Simulation summary

Compound; Symmetry; Functional; Formation energy from the elements [eV/atom]
Cd2 O4 Sn1 Zn1; #74; r2SCAN; -1.1
As2 Ba1 Ni1 Zn1; #119; r2SCAN; -0.7